According to r2SCAN+rVV10, Sr2AuP in Fm-3m has a ∂Eg/∂p of -14.4 meV/GPa, a calculated dE_g/d ln V of 0.75 eV, a calculated direct band gap deformation potential ∂Eg,dir/∂ln V of 0.74 eV and a bulk modulus of elasticity of 51.8 GPa.